Sc2PdAuGa4 in Amm2 was studied in PBEsol, where its formation energy equals -0.7 eV/atom. Ti2CrIr2NiAl2 in P-4m2 was studied in LDA, where its formation energy equals -0.7 eV/atom. Y4S3O4 in Amm2 was studied in SevenNet-l3i5 (machine-learned potential), where its formation energy equals -2.9 eV/atom. BaMgAsH in #129 was studied in PBEsol+D3, where its formation energy equals -0.9 eV/atom. Mo5SSe4Te5 in P3m1 was studied in N12 (remark: doubtful: it includes the strain energy of another functional's geometry), where its formation energy equals -0.3 eV/atom. CGe₁₁Si₂ in #160 was studied in PET-OMat-S (machine-learned potential), where its formation energy equals 0.2 eV/atom. Within optB88-vdW, Cu₂In₃Sn₂ in #12 (remark: doubtful: it includes the strain energy of another functional's geometry) is found to have a formation energy of 0.1 eV/atom. Ge₇S₅SeTe in #160 was studied in r2SCAN, where its formation energy equals -0.1 eV/atom. Within LDA, PbB2O3F2 in P31m (remark: doubtful: it includes the strain energy of another functional's geometry) is found to have a formation energy of -2.7 eV/atom. Within PBEsol, B₆PAs₃Sb₂ in #156 is found to have a formation energy of 0.1 eV/atom. BaBiCuSe₃ in #63 was studied in PBEsol, where its formation energy equals -0.9 eV/atom. Within vdW-DF3-opt2, PbLa₂Se₃ in #164 is found to have a formation energy of -1.5 eV/atom. Within rev-vdW-DF2, Ti₂WS₂Se₄ in #156 is found to have a formation energy of -0.9 eV/atom. Zr₂CoPtCu₂Ga₂ in #115 was studied in r2SCAN, where its formation energy equals -0.5 eV/atom. Within SevenNet-l3i5 (machine-learned potential), Ta5Sb in P2/m (remark: doubtful: it relaxed to a cell whose proportions differ from the given one's by over 8%) is found to have a formation energy of 0.0 eV/atom. Within PBEsol, Cd₂PtSn in #36 is found to have a formation energy of -0.3 eV/atom. Sc₂GeN in #194 was studied in r2SCAN, where its formation energy equals -1.5 eV/atom. Within SevenNet-0 (machine-learned potential), Nb₄Ni₃Ir₅ in #6 is found to have a formation energy of -0.3 eV/atom. Within r2SCAN+rVV10, WMo₂S₃Se₃ in #8 (remark: doubtful: it includes the strain energy of another functional's geometry) is found to have a formation energy of -0.9 eV/atom. Within r2SCAN, Ta₅Sn₂C₃ in #166 is found to have a formation energy of -0.4 eV/atom. TiTa₂Mo in #123 was studied in r2SCAN, where its formation energy equals -0.1 eV/atom. Hg₂NCl in #194 was studied in PET-MAD-S 1.6 (machine-learned potential), where its formation energy equals 0.0 eV/atom. AcCd2BiO6 in R3 was studied in MACE-MPA-0 (machine-learned potential), where its formation energy equals -1.7 eV/atom. SrAuSn3 in I4mm was studied in r2SCAN, where its formation energy equals -0.4 eV/atom. Mg₂PtAl in #194 was studied in r2SCAN, where its formation energy equals -0.8 eV/atom. Mn₅Pt in #47 was studied in r2SCAN (remark: doubtful: a missing or small moment may come from starting with too little spin, or none), where its formation energy equals 0.4 eV/atom. Within vdW-DF, CsMg2Cd2As3 in Pmmm (remark: doubtful: it includes the strain energy of another functional's geometry) is found to have a formation energy of -0.6 eV/atom. Within r2SCAN+rVV10, Zr₄Se₂TeS₅ in #8 is found to have a formation energy of -1.7 eV/atom. Within HSE06, Hf₅ZrO₃ in #146 is found to have a formation energy of -1.8 eV/atom. Zr2Co2Ni in Immm was studied in MACE-MPA-0 (machine-learned potential), where its formation energy equals -0.3 eV/atom. Co₆Li₂CdSi₃ in #65 was studied in PBEsol, where its formation energy equals -0.3 eV/atom. Within r2SCAN, Mn₂Ni₃AlS₈ in #166 is found to have a formation energy of -0.8 eV/atom.